{"compound": "4H-CSi", "space_group": "P63mc, No. 186", "system": "beryllium-on-carbon substitution, 4H polytype, charge -2, on the C site with 4 Si at 1.89 Å, atom: Be with 4 Si at 1.95 Å, part of the defect", "method": "r²SCAN ΔSCF", "remark": "such values missed their lab check, which had only other elements; metastable, as the same atoms form a lower defect; functionals differ on Be's initial-state shifts", "initial-state part of the Be 1s shift (relative to Be on Si's site at charge -2) [eV]": -3.43, "final-state (screening) part of the Be 1s shift (relative to Be on Si's site at charge -2) [eV]": -0.74}